Calculated properties

[r2SCAN meta-GGA] TaMn4Al in F-43m, No. 216: imaginary part of the dielectric constant due to interband transitions at 0.5 eV = 92, imaginary part of the dielectric constant due to interband transitions at 0.75 eV = 49, imaginary part of the dielectric constant due to interband transitions at 1 eV = 47, imaginary part of the dielectric constant due to interband transitions at 1.25 eV = 47, imaginary part of the dielectric constant due to interband transitions at 1.5 eV = 41, imaginary part of the dielectric constant due to interband transitions at 2 eV = 31
[HSE06 hybrid DFT] C4H8ClLiO2 in P2_12_12_1, No. 19: computed band-gap energy = 7.08 eV
[r2SCAN meta-GGA] Sr2AgWO6 in C2/m, No. 12: W–O nearest-neighbor distance = 1.90 angstrom, Ag–O nearest-neighbor distance = 2.15 angstrom, Sr–O nearest-neighbor distance = 2.44 angstrom
[r2SCAN meta-GGA] HfPt6Sb in P4/mmm: number of 5d electrons per hafnium atom in filled states = 2.8, DOS-weighted average of E − EF over occupied Hf 5d states = -4.40 eV, number of 5d electrons per platinum atom in filled states = 9.0, DOS-weighted average of E − EF over occupied Pt 5d states = -3.89 eV, number of 5s electrons per antimony atom in filled states = 1.7, DOS-weighted average of E − EF over occupied Sb 5s states = -10.72 eV
[r2SCAN+rVV10] RbLiSnO2 in C2/m, No. 12: size of the Li NMR quadrupolar coupling CQ = 0.150 MHz, highest pure quadrupole resonance frequency of lithium = 0.076 MHz, electric field gradient (EFG) Vzz at tin nuclei = -29.5 ×10²¹ V/m², EFG asymmetry parameter η at the Sn site = 0.12
[r2SCAN+rVV10] KTlPuCl6 in P-31c, No. 163: energy above the ground-state hull = 39 meV per atom, atomisation energy per atom = 3.63 eV/atom, ρ_calc = 3.92 g/cm^3, formation energy E_f calculated with spin–orbit coupling (SOC) = -1.969 eV/atom
[r2SCAN+rVV10] K2PdTe2 in Immm, No. 71: modulus of rigidity = 11.5 GPa, elastic modulus = 30.1 GPa, Poisson's coefficient ν = 0.31, ρ_calc = 4.58 g/cm^3, incompressibility K = 26.0 GPa, universal elastic anisotropy index = 4.1
[r2SCAN meta-GGA] Sc4PdAu2Zn in R-3m, No. 166: reflectivity for light of wavelength 450 nm = 31 %, reflectivity for light of wavelength 550 nm = 37 %, reflectivity for light of wavelength 633 nm = 48 %, reflectivity for light of wavelength 650 nm = 50 %
[r2SCAN meta-GGA] Sc2AuZn in P4/mmm, No. 123: perceptual lightness L* = 71, CIELAB a* = 5, color parameter b* = 3, C* value in CIELAB color space = 5
[r2SCAN meta-GGA] La2Ni4GeSi3 in P-4m2, No. 115: imaginary part of the dielectric constant due to interband transitions at 0.5 eV = 64, imaginary part of the dielectric constant due to interband transitions at 0.75 eV = 37, imaginary part of the dielectric constant due to interband transitions at 1 eV = 27, imaginary part of the dielectric constant due to interband transitions at 1.25 eV = 19, imaginary part of the dielectric constant due to interband transitions at 1.5 eV = 13, imaginary part of the dielectric constant due to interband transitions at 2 eV = 12
[r2SCAN meta-GGA] Y2Mn3RuGe4 in P-4m2: unscreened plasma frequency = 1.03 eV, rms Fermi velocity ⟨v_F²⟩^(1/2) = 1.68 ×10⁵ m/s, ρλ = 94.5 ×10⁻¹⁶ Ω m², minimum plasma frequency = 0.87 eV, ħω_p (max) = 1.10 eV, product of bulk resistivity and mean free path (ρ0λ) along the optimal axis = 86.0 ×10⁻¹⁶ Ω m²
[r2SCAN meta-GGA] Ni6Sn2B in Fm-3m, No. 225: perceptual lightness L* = 75, CIELAB a* = 0.00, color parameter b* = 11, C* value in CIELAB color space = 11